amorphous InGaZnO4 (a-InGaZnO4), O atom (bonded to 2 Ga and 1 Zn; 3.42 Å from the defect) at interstitial H (charge -1; as a hydroxyl; nearest metals Ga at 2.5 Å, Ga at 2.7 Å, In at 2.7 Å, Zn at 2.7 Å and Ga at 2.8 Å) by LAK on r²SCAN geometries (remark: such values missed their lab check; a learned potential made the glass; it may ionize in a larger cell; metals trap two of the electrons, and in HSE06 such forms are almost never as stable as charge +1; includes a lasting rearrangement of the glass) => C_Q(¹⁷O) 5.43 MHz